DFT results

- barium monoxide (BaO) [Pm-3m, cubic], on the lattice of SrO: WC directional harmonic mean hole mass ⟨1/m$_{h}$*⟩⁻¹ 0.812 m_e
- K$_{2}$HgSiSe$_{4}$ [I-42m, tetragonal]: DFT (PBEsol) (remark: doubtful) conduction-band effective mass 0.51 m_e
- CsRbRhCl4Br2 [I-4m2]: PET-OMat-S (machine-learned potential) G$_{VRH}$ 4.84 GPa, polycrystalline Young's modulus (Hill) 12.48 GPa, c$_{11}$ 17.04 GPa, c$_{12}$ 6.89 GPa, c$_{13}$ 7.54 GPa, c$_{33}$ 11.69 GPa
- PdCo$_{2}$Sn$_{4}$ [R-3m, rhombohedral]: DFT (r2SCAN) V/N 19 Å³/atom